Compound; Symmetry; Method; V/N [A^3/atom]
Ag1 K2 Nb1 Te4; Fddd; r2SCAN+rVV10; 35.6
Cs3MgCd2Cl9; P-3m1; r2SCAN+rVV10; 27.4
BaCu3; P63/mmc; r2SCAN; 21.3
As1 Bi3 Sc4; Cmmm; r2SCAN+rVV10; 25.1